Simulation summary

Compound & Symmetry & Method & Result \\
\hline
Ce2CdN2Te2 & P42/nmc & r2SCAN meta-GGA & 2p-projected electron count per N site in the occupied bands 3.7; barycentre of the filled part of the N 2p band referenced to the valence band edge Ev -2.37 eV; 5s-projected electron count per Te site in the occupied bands 1.8; barycentre of the filled part of the Te 5s band referenced to the valence band edge Ev -10.83 eV; 5p-projected electron count per Te site in the occupied bands 4.8; barycentre of the filled part of the Te 5p band referenced to the valence band edge Ev -2.13 eV \\
Tb5Pd2In4 & Pbam & r2SCAN meta-GGA & 5p-projected electron count per In site in the occupied bands 2.3; In 5p-band center vs. EF (occupied states) -2.10 eV \\
PtSn4 & Ccce & r2SCAN meta-GGA & 5d-projected electron count per Pt site in the occupied bands 9.0; Pt 5d-band center vs. EF (occupied states) -4.02 eV; 5s-projected electron count per Sn site in the occupied bands 1.6; Sn 5s-band center vs. EF (occupied states) -7.05 eV; 5p-projected electron count per Sn site in the occupied bands 2.4; Sn 5p-band center vs. EF (occupied states) -3.57 eV \\
Cs5Sb8 & P21/c & r²SCAN+rVV10 & 5p-projected electron count per Cs site in the occupied bands 6.0; barycentre of the filled part of the Cs 5p band referenced to the valence band edge Ev -9.56 eV; 5s-projected electron count per Sb site in the occupied bands 1.7; barycentre of the filled part of the Sb 5s band referenced to the valence band edge Ev -8.96 eV; 5p-projected electron count per Sb site in the occupied bands 3.6; barycentre of the filled part of the Sb 5p band referenced to the valence band edge Ev -2.24 eV \\
Ba3CaTc2O9 & P-3m1 & r2SCAN meta-GGA & 5p-projected electron count per Ba site in the occupied bands 5.9; barycentre of the filled part of the Ba 5p band referenced to the valence band edge Ev -12.15 eV; 4d-projected electron count per Tc site in the occupied bands 4.6; barycentre of the filled part of the Tc 4d band referenced to the valence band edge Ev -4.47 eV; 2p-projected electron count per O site in the occupied bands 5.0; barycentre of the filled part of the O 2p band referenced to the valence band edge Ev -3.59 eV \\
MnPtZnGa & I-4m2 & r2SCAN meta-GGA & 4s-projected electron count per Ga site in the occupied bands 1.4; Ga 4s-band center vs. EF (occupied states) -7.58 eV; 4p-projected electron count per Ga site in the occupied bands 2.9; Ga 4p-band center vs. EF (occupied states) -4.18 eV \\
CaLu2O4 & Pnma & r2SCAN meta-GGA & 5d-projected electron count per Lu site in the occupied bands 1.3; barycentre of the filled part of the Lu 5d band referenced to the valence band edge Ev -2.69 eV; 4f-projected electron count per Lu site in the occupied bands 14; barycentre of the filled part of the Lu 4f band referenced to the valence band edge Ev -1.70 eV; 2p-projected electron count per O site in the occupied bands 5.0; barycentre of the filled part of the O 2p band referenced to the valence band edge Ev -2.08 eV \\
TmRuGa3 & Pm-3m & r2SCAN meta-GGA & 5d-projected electron count per Tm site in the occupied bands 2.3; Tm 5d-band center vs. EF (occupied states) -2.85 eV; 4d-projected electron count per Ru site in the occupied bands 7.4; Ru 4d-band center vs. EF (occupied states) -2.17 eV; 4s-projected electron count per Ga site in the occupied bands 1.0; Ga 4s-band center vs. EF (occupied states) -6.75 eV \\
CaCu8Zn3 & P3m1 & r2SCAN meta-GGA & 3d-projected electron count per Cu site in the occupied bands 9.8; Cu 3d-band center vs. EF (occupied states) -3.17 eV; 3d-projected electron count per Zn site in the occupied bands 10; Zn 3d-band center vs. EF (occupied states) -7.47 eV \\
Sr2CuN & Cmcm & r2SCAN meta-GGA & 3d-projected electron count per Cu site in the occupied bands 9.9; Cu 3d-band center vs. EF (occupied states) -2.39 eV; 2p-projected electron count per N site in the occupied bands 4.8; N 2p-band center vs. EF (occupied states) -1.18 eV \\
Pd3CuGa & Cmcm & r2SCAN meta-GGA & 4d-projected electron count per Pd site in the occupied bands 9.4; Pd 4d-band center vs. EF (occupied states) -3.07 eV; 3d-projected electron count per Cu site in the occupied bands 9.8; Cu 3d-band center vs. EF (occupied states) -2.51 eV; 4s-projected electron count per Ga site in the occupied bands 1.2; Ga 4s-band center vs. EF (occupied states) -7.28 eV \\
Zr13Rh2 & P-1 & r2SCAN meta-GGA & 4d-projected electron count per Zr site in the occupied bands 3.1; Zr 4d-band center vs. EF (occupied states) -1.53 eV; 4d-projected electron count per Rh site in the occupied bands 8.3; Rh 4d-band center vs. EF (occupied states) -3.19 eV \\
SrIrPd2Al4 & R-3m & r2SCAN meta-GGA & 5d-projected electron count per Ir site in the occupied bands 8.2; Ir 5d-band center vs. EF (occupied states) -3.63 eV; 4d-projected electron count per Pd site in the occupied bands 9.3; Pd 4d-band center vs. EF (occupied states) -4.02 eV; 3p-projected electron count per Al site in the occupied bands 2.3; Al 3p-band center vs. EF (occupied states) -3.52 eV \\
C10H18CaO5 & P-1 & r²SCAN+rVV10 & 1s-projected electron count per H site in the occupied bands 0.7; barycentre of the filled part of the H 1s band referenced to the valence band edge Ev -4.13 eV; 2p-projected electron count per C site in the occupied bands 2.8; barycentre of the filled part of the C 2p band referenced to the valence band edge Ev -3.88 eV; 2p-projected electron count per O site in the occupied bands 4.8; barycentre of the filled part of the O 2p band referenced to the valence band edge Ev -2.57 eV \\
La2H4S & R-3m & r2SCAN meta-GGA & 5d-projected electron count per La site in the occupied bands 1.8; 4f-projected electron count per La site in the occupied bands 0.2; barycentre of the filled part of the La 4f band referenced to the valence band edge Ev -1.66 eV; 1s-projected electron count per H site in the occupied bands 1.1; barycentre of the filled part of the H 1s band referenced to the valence band edge Ev -2.25 eV; 3p-projected electron count per S site in the occupied bands 4.7 \\
Y10Ge3Si3 & P-62m & r2SCAN meta-GGA & 3p-projected electron count per Si site in the occupied bands 3.2; Si 3p-band center vs. EF (occupied states) -2.12 eV \\
Rb(H2SO4)(HSO4) & P21/c & r2SCAN meta-GGA & 4p-projected electron count per Rb site in the occupied bands 6.0; barycentre of the filled part of the Rb 4p band referenced to the valence band edge Ev -7.78 eV; 1s-projected electron count per H site in the occupied bands 0.4; barycentre of the filled part of the H 1s band referenced to the valence band edge Ev -8.14 eV; 3p-projected electron count per S site in the occupied bands 1.3; barycentre of the filled part of the S 3p band referenced to the valence band edge Ev -6.17 eV \\
CsAg2HfF8 & C2/m & r2SCAN meta-GGA & 5p-projected electron count per Cs site in the occupied bands 6.0; barycentre of the filled part of the Cs 5p band referenced to the valence band edge Ev -6.51 eV; 4d-projected electron count per Ag site in the occupied bands 9.6; barycentre of the filled part of the Ag 4d band referenced to the valence band edge Ev -1.86 eV; 5d-projected electron count per Hf site in the occupied bands 1.4; barycentre of the filled part of the Hf 5d band referenced to the valence band edge Ev -4.93 eV \\
Sr2InSn4 & P21/m & r2SCAN meta-GGA & 5p-projected electron count per Sn site in the occupied bands 2.9; Sn 5p-band center vs. EF (occupied states) -2.53 eV \\
RbAc2PaS6 & R3 & r²SCAN+rVV10 & 4p-projected electron count per Rb site in the occupied bands 6.0; barycentre of the filled part of the Rb 4p band referenced to the valence band edge Ev -9.54 eV; 6d-projected electron count per Ac site in the occupied bands 1.7; 5f-projected electron count per Ac site in the occupied bands 0.5; barycentre of the filled part of the Ac 5f band referenced to the valence band edge Ev -2.20 eV; 6d-projected electron count per Pa site in the occupied bands 2.7 \\
PdAuSb & I4mm & r2SCAN meta-GGA & 4d-projected electron count per Pd site in the occupied bands 9.4; Pd 4d-band center vs. EF (occupied states) -2.91 eV; 5d-projected electron count per Au site in the occupied bands 9.7; Au 5d-band center vs. EF (occupied states) -4.74 eV; 5s-projected electron count per Sb site in the occupied bands 1.8; Sb 5s-band center vs. EF (occupied states) -9.41 eV \\
K2Sc2SnO6 & C2/m & r2SCAN meta-GGA & 5p-projected electron count per Sn site in the occupied bands 0.9; barycentre of the filled part of the Sn 5p band referenced to the valence band edge Ev -3.12 eV; 2p-projected electron count per O site in the occupied bands 5.1; barycentre of the filled part of the O 2p band referenced to the valence band edge Ev -1.45 eV \\
Ti3GaC & P4/mbm & r2SCAN meta-GGA & 2p-projected electron count per C site in the occupied bands 3.4; C 2p-band center vs. EF (occupied states) -3.80 eV \\
Sr2LaIn2Sb4 & C2/m & r²SCAN+rVV10 & 5s-projected electron count per Sb site in the occupied bands 1.6; Sb 5s-band center vs. EF (occupied states) -9.59 eV; 5p-projected electron count per Sb site in the occupied bands 3.9; Sb 5p-band center vs. EF (occupied states) -2.86 eV \\